DFT results

Calculations on interstitial O$_2$ in an amorphous In–Ga–Zn oxide with atomic ratio In:Ga:Zn = 2:1:2 (at a site beside a void where it rests at charge 0 as a triplet O2 molecule, with O bonded to Zn at 2.36 Å, and O bonded to no metal) with DD-PBE0 (remark: a learned potential made the glass; not checked against measurements, and a related check on crystals missed; one site in one model) yield a charge-state transition level (0/2-) under the CBM of 0.64 eV, a charge-state transition level (0/-) under the CBM of 0.73 eV and a charge-state transition level (-/2-) under the CBM of 0.55 eV.

With rev-vdW-DF2, we obtain for C–H bond cleavage in EtCpH* to give (EtCp)* and H* over Co(0001) (EtCpH: 1-ethylcyclopentadiene) (remark: not checked against measurements) a ΔE$_r$ (each adsorbed species calculated separately) of -0.60 eV.

With DFT-r2SCAN, we obtain for an O atom (bonded to 2 In and 1 Zn; 3.14 Å from the defect) at an O vacancy (charge 0; the missing O was bonded to 2 Ga and 1 Zn; nearest metals Ga at 1.4 Å, Ga at 1.5 Å, Zn at 2.1 Å, Ga at 2.8 Å and Ga at 3.7 Å) in amorphous In-Ga-Zn oxide (In:Ga:Zn = 2:1:1) (remark: not checked against measurements; a learned potential made the glass; with the core hole its sign may differ) an initial-state O 1s core-level binding energy shift relative to the O average in the defect-free film of -0.45 eV and an initial-state O 1s core-level shift (CLS) from the same atom's binding energy in the pristine structure of -0.02 eV.

With PBE0-D3(BJ)//ωB97X-D3(BJ), we obtain for the reaction BH$_2$(NH$_2$)(g) → BH$_2$(g) + NH$_2$(g) (remark: not checked against measurements) a BDE at 0 K of 5.95 eV.

With scalar-relativistic ωB97M-V, we obtain for an isolated neutral Li–Mn atom pair (lowest electronic state found, head-on collision, by centre-of-mass energy) (remark: not checked against measurements) a minimum approach distance at an energy of 1 eV of 1.911 Å, a minimum approach distance at an energy of 3 eV of 1.536 Å, a minimum approach distance at an energy of 10 eV of 1.123 Å, a minimum approach distance at an energy of 30 eV of 0.859 Å, a minimum approach distance at an energy of 100 eV of 0.616 Å and a minimum approach distance at an energy of 300 eV of 0.4175 Å.

Calculations on an O atom (bonded to 2 Ga and 1 Zn at 1.87 to 2.20 Å) in In-Ga-Zn oxide (amorphous, 1:3:2 metal atomic ratio) (defect-free, quenched sample 1) with r²SCAN with semicore states (remark: such values missed their lab check; a learned potential made the glass) yield a nuclear quadrupole coupling constant C_Q of ¹⁷O of 5.69 MHz.

Calculations on the etch step (*Si)2(*SiBr)SiBr → the surface without it + SiBr2(g) (SiBr2 leaving, with its neighbour's Br; once the site has reacted with 1 Br2) on clean p(2×2)-reconstructed Si(100) surface with buckled dimers (1.18 nm² cell) with rev-vdW-DF2//r²SCAN+rVV10 (remark: r2SCAN+rVV10 missed its lab check on barriers; a higher saddle may lie on the way; for the first to leave a perfect terrace; it's only for a move to another site; the saddle covers only part of the step; the saddle may be that of another motion) yield a forward activation energy of 2.83 eV, an activation energy of the reverse reaction, measured from the adsorbed products of 0.37 eV and an overall barrier including desorption (largest rise from any state to a later one) of 4.82 eV.

With DFT-PBEsol, we obtain for Ta$_2$Si (space group I4/mcm) (remark: not checked against measurements) a ballistic-limit conductance per cross-sectional area, current crossing the (001) plane of 0.481 ×10¹⁵ S/m², a ballistic-limit conductance per cross-sectional area, current crossing the (100) plane of 0.396 ×10¹⁵ S/m², a ballistic-limit conductance per cross-sectional area, current crossing the (110) plane of 0.396 ×10¹⁵ S/m², a ballistic-limit conductance per cross-sectional area, current crossing the (101) plane of 0.455 ×10¹⁵ S/m², a ballistic-limit conductance per cross-sectional area, current crossing the (111) plane of 0.453 ×10¹⁵ S/m² and an average Sharvin conductance per unit area over all plane orientations of 0.437 ×10¹⁵ S/m².

With DFT-r2SCAN, we obtain for an O atom (bonded to 2 In and 1 Ga; to 2 In, 1 Ga and 1 Zn without the defect; 3.22 Å from the defect) at an O vacancy holding one H (charge +1; as H on metal; the missing O was bonded to 1 In and 3 Zn; nearest metals Zn at 1.9 Å, Zn at 2.3 Å, In at 2.6 Å, Zn at 2.9 Å and Ga at 3.2 Å) in non-crystalline InGaZnO$_4$ formed by cooling at 270 kelvin per picosecond (remark: not checked against measurements; a learned potential made the glass; includes a lasting rearrangement of the glass; without the cell's charged background, about 0.2 eV higher per unit of positive charge; with the core hole its sign may differ) an initial-state O 1s core-level binding energy shift relative to the O average in the defect-free film of -0.47 eV and an initial-state O 1s core-level shift (CLS) from the same atom's binding energy in the pristine structure of -0.40 eV.

Calculations on the reaction [CHO2]* + Ru(EtCp)2 → EtCp* + [CHO2]Ru(EtCp) (Ru(EtCp)2 = bis(ethylcyclopentadienyl)ruthenium) at a full inhibitor layer of HCOOH (bound by HCOOH + OH* → CHO2* + H2O; 1.4 per nm²), less one molecule per cell, on SiOCH, modeled as methylated amorphous SiO$_2$ with 2.8 Si-CH$_3$ and 1.4 OH per nm² (1.45 nm² cell, gas at 10 Pa) with transition-state theory on rev-vdW-DF2//r²SCAN+rVV10 (remark: not checked against measurements; from a constrained structure, not a true saddle; one patch of a glass that a learned potential made; the slab may have a lower form; with estimated vibrations) yield a lg(k/s⁻¹) for the reaction starting from the adsorbed state, 250 °C of -18.6.

Calculations on one extra H2O molecule (intact or dissociated into two OH groups) in amorphous In-Ga-Zn-O (In:Ga:Zn = 1:1:2) (at a site beside a void where it rests at charge 0 as two hydroxyls, with O bonded to Ga at 1.85 Å, Zn at 2.07 Å, and O bonded to Zn at 2.03 Å, In at 2.19 Å, Zn at 2.44 Å, Fermi level at the conduction band minimum, against water vapour) with DFT-r2SCAN (remark: a learned potential made the glass; not checked against measurements, and a related check on crystals missed; without dispersion; one site in one model) yield a formation energy at charge 0 of -1.37 eV.

With RPBE//r²SCAN+rVV10, we obtain for a neutral Ge atom on Si's site in Si(001)-2x1:Br (2.36 nm² cell) (remark: r2SCAN+rVV10 missed its lab check) a segregation energy from the ninth to the top atomic layer, negative if favourable of 0.15 eV, an energy of the atom in the second layer relative to the ninth layer of -0.02 eV, a segregation energy to the 3rd atomic layer from the 9th, between the dimer rows (negative = energetically favored) of -0.03 eV, an E$_{seg}$(9→3), site below a dimer row, negative = favourable of 0.02 eV, an E$_{seg}$(9→4), inter-row site, negative = favourable of -0.04 eV and a segregation energy to the 4th atomic layer from the 9th, under a dimer row (negative = energetically favored) of 0.04 eV.

With scalar-relativistic MP2, we obtain for an isolated neutral He–Li atom pair (lowest electronic state found, classical scattering by the repulsive part of the potential, by centre-of-mass energy) (remark: not checked against measurements) a transport cross section at 100 eV of 0.467 Å², a transport cross section at 300 eV of 0.138 Å² and a transport cross section at 1000 eV of 0.0291 Å².

With CCSD(T)//PBE0-D3(BJ), we obtain for the gas-phase reaction Mo2O2F8 → 2 MoOF4 (remark: not checked against measurements) a dissociation enthalpy ΔH$_{diss}$ at 298 K of 69.1 kJ/mol.

Calculations on an O atom (bonded to 1 In, 1 Ga and 1 Zn; 3.01 Å from the defect) at an O vacancy holding one H (charge -1; as H on metal; the missing O was bonded to 1 In, 2 Ga and 1 Zn; nearest metals Zn at 1.5 Å, Ga at 1.8 Å, Ga at 2.1 Å, Zn at 2.6 Å and In at 3.6 Å) in In-Ga-Zn oxide (amorphous, 2:3:1 metal atomic ratio) with DFT-r2SCAN (remark: such values missed their lab check; a learned potential made the glass; metals trap two of the electrons, and in HSE06 such forms are almost never as stable as charge +1; the sign means little, as η is near 1) yield a nuclear quadrupole coupling constant C_Q of ¹⁷O of 4.43 MHz and an electric-field-gradient (EFG) asymmetry η of 0.91.

With LAK on r²SCAN geometries, we obtain for an O atom (bonded to 1 In and 2 Ga; 3.28 Å from the defect) at an O vacancy holding one H (charge +1; as H on metal; the missing O was bonded to 1 In and 2 Ga; nearest metals Ga at 1.9 Å, In at 2.5 Å, Ga at 2.9 Å, Ga at 2.9 Å and Ga at 3.3 Å) in In-Ga-Zn oxide (amorphous, 1:4:1 metal atomic ratio) (remark: such values missed their lab check; a learned potential made the glass) a nuclear quadrupole coupling constant C_Q of ¹⁷O of 4.84 MHz.

With HSE06-D3(BJ)//r²SCAN+rVV10, we obtain for the reaction N-H* + SiH2I2 → N-SiH2I* + HI (first ligand exchange) on β-Si3N4(0001) with 6.0 NH2 and 6.0 NH per nm² (1.50 nm² cell) (remark: not checked against measurements) an adsorption energy prior to reaction, negative for binding of -0.90 eV, an energy of reaction between isolated reactants and isolated products of -0.28 eV, a reaction energy to the adsorbed product state, referenced to the separated reactants, before desorption of -1.29 eV and an E$_{des}$ (product) of 1.01 eV.

With TASK on r²SCAN+rVV10 geometries, we obtain for the W/o-Hf$_{0.5}$Zr$_{0.5}$O$_2$/W stack in short circuit ((001)-oriented Pca2_1 film, (110)-oriented metal) (8 cation planes thick, ordered alloy, at +2% biaxial strain, bcc W strained to fit the film, abrupt single-domain model, polarization counted from cubic fluorite) (remark: not checked against measurements) an out-of-plane electric field E$_z$ inside the film (negative if antiparallel to P) of 2.3 MV/cm.

With ωB97M-V//ωB97X-D3(BJ), we obtain for Mg(CF$_3$)Cl⁺ → CF$_3$⁺ + MgCl (gas phase) (remark: not checked against measurements) an energy change on dissociation at 0 K of 1.82 eV.

Calculations on Zn/1H-WS$_2$ free-standing monolayer with two adjacent top-face S monovacancies (one Zn atom) with RPBE on r²SCAN+rVV10 geometries (remark: not checked against measurements; assumes that the spin changes freely) yield a ΔE‡ for downward passage through the sheet, relative to the landing site on the upper face of 4.00 eV and an E$_a$ for penetration of the sheet from below, from the landing site of 4.27 eV.

With r²SCAN+rVV10 with PBEsol's Born charges and ε∞, we obtain for rutile TiO$_2$–GeO$_2$ with (001) superlattice ordering (2 and 2 cation planes in turn, stress-free, space group P-421m, the ideal rutile cell's axes a ≤ b, single domain at 0 K and fixed strain) (remark: this method missed its lab check; undoped rutile TiO2 comes out much too soft) a secant permittivity along the layer normal between ±1 MV/cm of 28.8, a ΔP$_⊥$ at an out-of-plane field of 1 MV/cm of 2.46 μC/cm² and an energy storage density at 1 MV/cm perpendicular to the layers of 1.23 J/cm³.

Calculations on La$_5$B$_2$N$_6$ (space group C2/m) (r2SCAN structure, axes b < c < a) with r²SCAN + SOC yield a v$_F$ (Fermi-surface average) of 4.93 ×10⁵ m/s.

With r²SCAN+rVV10, we obtain for Y(EtCp)3 adsorbed on bare Cu(111) (coverage 0.67 per nm², intact) a closest bonding distance of adsorbate C to surface Cu of 2.33 Å, a largest change in Y-C bond length on adsorption of 0.144 Å and a largest change in C–C bond distance upon adsorption of 0.016 Å.

Calculations on Th at the Ir(111)/TaN(0001) coincidence interface with N-terminated WC-type TaN (most stable site, one solute atom per 1.02 nm², matched at 16:13 surface cells, rotated by 13.9°, TaN strained by 2.7% and 2.7%) with DFT-r2SCAN (remark: an idealized interface, with no sites tried inside the TaN) yield a r$_{min}$(Th–N) measured from the solute of 2.24 Å, a r$_{min}$(Th–Ir) measured from the solute of 2.76 Å, a r$_{min}$(Th–Ta) measured from the solute of 3.07 Å, a Bader charge of the thorium solute of 2.19 e and a thorium solute atomic volume from Voronoi analysis of 18.9 Å³.

With r²SCAN ΔSCF on r²SCAN+rVV10 geometries, we obtain for an N atom (in C6H18N3Sn; bonded to 2 C and Sn, and to Al of the surface) of reacted Sn(NMe2)4 (split into C6H18N3Sn (on Al and Ru) and C2H6N (on Al and Ru)) on bare RuAl(110) (coverage 1.00 per nm²) (remark: not checked against measurements; other products may be lower) a work-function-corrected N 1s binding energy shift (adsorbate-free surface Φ added) from N bonded to 2 C and Sn in tetrakis(dimethylamido)tin(IV) vapour of -0.65 eV, an initial-state ΔBE of N 1s (reference: N bonded to 2 C and Sn in Sn(NMe2)4 vapor, work function of the adsorbate-free surface added) of 1.55 eV and a final-state (screening) part of the N 1s shift (relative to N bonded to 2 C and Sn in gaseous Sn(NMe2)4, after adding the adsorbate-free surface's work function) of -2.20 eV.

With PBE0-D3(BJ)//ωB97X-D3(BJ), we obtain for gaseous MoCl2(CO)2 (name: dicarbonyldichloromolybdenum) (remark: not checked against measurements) a vertical ionization energy of 8.78 eV, an IP_ad of 8.45 eV, a vertical EA of 2.39 eV, an adiabatic electron affinity (EA_a) of 2.82 eV and a VDE (anion) of 3.20 eV.

With transition-state theory with Eckart tunneling on ωB97M-V//ωB97X-D3(BJ), we obtain for the gas-phase reaction HfCp2Cl2 + SiH3NHSiH3 → Hf(N(SiH3)2)CpCl2 + CpH (second reactant: a molecular model of an imide bridge; surface modeled: silicon nitride) (remark: not checked against measurements) a log10 P$_{rxn}$ (per collision, T = 100 °C, high-pressure limit) of -24.5, a log10 P$_{rxn}$ (per collision, T = 200 °C, high-pressure limit) of -20.8, a log10 P$_{rxn}$ (per collision, T = 300 °C, high-pressure limit) of -18.4 and a log10 P$_{rxn}$ (per collision, T = 400 °C, high-pressure limit) of -16.7.

Calculations on the etch step (*Ge)SiH2F + H(g) → *Ge• + SiH3F(g) (H• breaking the last Si-Ge back bond, from the Si side) on Ge(111), with one H on each top Ge atom (1.25 nm² cell) with HSE06-D3(BJ)//r²SCAN+rVV10 (remark: its k-points omit Γ, so the gap may be too wide) yield a theoretical band gap of the thin slab before the reaction step, including surface states of 1.82 eV, a vacuum-referenced highest occupied eigenvalue of the slab prior to the step of -4.96 eV, an E$_{LUMO}$ − E$_{vac}$ of the slab before reaction of -3.14 eV, a theoretical E$_{LUMO}$ − E$_{HOMO}$ of the reacted thin slab (surface states counted, any gas product removed) of 0.93 eV, a slab HOMO energy vs. vacuum after reaction, with any gas-phase product removed of -4.88 eV and a vacuum-referenced energy of the slab's lowest unoccupied state after reaction and desorption of any volatile product of -3.94 eV.

Calculations on a regular O atom (as a self-trapping site) near the interface of amorphous HfO2 on amorphous In3GaZn2O8 (5.3 Å into the amorphous HfO2 from interface 2, at a site bonded to 2 Hf, Fermi level at the VBM of amorphous In3GaZn2O8) with HISS (remark: one site in one model; the carrier is trapped on other atoms nearby; not checked against measurements) yield a ΔE$_f$ for charge +1 relative to the neutral site as built of -1.15 eV.

Calculations on bond scission in CH$_2$CC* giving CH$_2$* and C2* on C49-TiSi$_2$(021) terminated by Si atoms (lattice constants a < c < b) with r²SCAN+rVV10//rev-vdW-DF2 (remark: the same calculation in rev-vdW-DF2 missed its lab check) yield a forward activation barrier from the adsorbed reactant of 1.27 eV.

Calculations on a freestanding 0.34 nm thick membrane with (110) surface orientation, made of PtAl (space group P2$_1$3) (6 atomic layers, both faces Al-terminated and cut 0.65 Å above the next Al/Pt layer) with DFT-r2SCAN (remark: this method missed its lab check on elements' work functions) yield a work function of 4.52 eV.

With LAK on r²SCAN geometries, we obtain for an In atom (bonded to 5 O; to 6 O without the defect; 2.73 Å from the defect) at an O vacancy (charge +2; the missing O was bonded to 3 In and 2 Zn; nearest metals In at 2.0 Å, In at 2.4 Å, Zn at 2.5 Å, Zn at 2.7 Å and In at 2.7 Å) in amorphous In-Zn oxide (In:Zn = 1:1) (remark: such values missed their lab check, which had only other elements; a learned potential made the glass) a ¹¹⁵In NQCC (C_Q) of -210 MHz.